{"compound": "molybdenum disilicide (MoSi2)", "space_group": "I4/mmm, No. 139", "system": "vacant Si site", "method": "PBEsol + dilute-defect thermodynamics", "remark": "the same calculation in r2SCAN missed its lab check on diffusion in compounds; may not be converged with the cell's size", "apparent activation energy of defect formation at 300 °C in the perfectly stoichiometric compound [eV]": 2.37, "effective formation energy at 300 °C with 0.2 at.% excess Mo [eV]": 0.70, "effective formation energy at 300 °C with 0.2 at.% excess Si [eV]": 3.56}